harmonic transition-state theory on r2SCAN+rVV10//rev-vdW-DF2 predicts that the CH2C(CH2)NCCH2* fragmentation step giving CH2C(CH2)N* + CH2C* on a θ-CuAl2(001) slab terminated by Al (remark: the same calculation in rev-vdW-DF2 missed its lab check on barriers; the surface itself rearranges) has a log10 of the forward rate constant in s⁻¹ (200 °C) of -1.0, a log10 of the forward rate constant in s⁻¹ (300 °C) of 1.4, a log10 of the forward rate constant in s⁻¹ (400 °C) of 3.2 and a log10 of the backward rate constant in s⁻¹ (300 °C, per site at unit coverages) of -5.3. harmonic transition-state theory on optB88-vdW//rev-vdW-DF2 predicts that the elementary step CH3C* + O* → CH2C* + OH* on Mo(321) (remark: the same calculation in rev-vdW-DF2 missed its lab check on barriers) has a log10 of the forward rate constant in s⁻¹ (200 °C, per site at unit coverages) of 0.6, a log10 of the forward rate constant in s⁻¹ (300 °C, per site at unit coverages) of 2.8, a log10 of the forward rate constant in s⁻¹ (400 °C, per site at unit coverages) of 4.3 and a log10 of the backward rate constant in s⁻¹ (300 °C, per site at unit coverages) of 4.6.